First-principles data

At the r²SCAN level, arsenic-site phosphorus in MgPd7As2Te2 [I4/mmm, #139] (substituted fraction x = 1/4) shows a substitution energy of -0.29 eV. According to PET-OMAD-S (machine-learned potential), magnesium-site calcium (13-fold site) in Mg5Pd2Cu [Pbam, #55] (substituted fraction x = 1/20) has a substitution energy of 0.40 eV. At the r²SCAN level, a substitutional tantalum dopant (12-fold site) in beta-W (substituted fraction x = 1/32) (remark: doubtful: it includes the strain energy of another functional's geometry) shows a substitution energy of 0.11 eV. At the r²SCAN+rVV10 level, rhodium-site iridium in full-Heusler LiRhGa2 (substituted fraction x = 1/8) shows a substitution energy of 0.21 eV. At the HSE06 level, boron-site fluorine in AlB2-type YB2 [P6/mmm, #191] (substituted fraction x = 1/36) shows a substitution energy of -0.77 eV. According to PET-OMat-S (machine-learned potential), gallium-site cadmium in VFe6Ga [P4/mmm, #123] (substituted fraction x = 1/4) has a substitution energy of 1.92 eV. According to r²SCAN, silver-site mercury in AgNO3 [R-3c, #167] (substituted fraction x = 1/6) has a substitution energy of 0.99 eV. According to AM05, tantalum-site molybdenum (site 1 of 2) in TiTa2NbC4 [P4mm, #99] (substituted fraction x = 1/8) (remark: doubtful: it includes the strain energy of another functional's geometry) has a substitution energy of 1.38 eV. According to r²SCAN+rVV10, rhodium-site iron in Ca2RhNiGe2 [P-4m2, #115] (substituted fraction x = 1/4) (remark: doubtful: it includes the strain energy of another functional's geometry) has a substitution energy of 0.89 eV. At the HSE06 level, tin-site arsenic (site 3 of 8) in ordered Sn0.5Ge0.4375Si0.0625 [P1, #1] (substituted fraction x = 1/16) (remark: doubtful: it includes the strain energy of another functional's geometry) shows a substitution energy of 0.55 eV. According to vdW-DF-cx, bismuth-site ruthenium in SrBi2O6 [P-31m, #162] (substituted fraction x = 1/6) has a substitution energy of -1.09 eV. At the r²SCAN+SOC level, titanium-site indium in Ti4O5 [I4/m, #87] (substituted fraction x = 1/16) (remark: doubtful: it includes the strain energy of another functional's geometry) shows a substitution energy of 4.84 eV.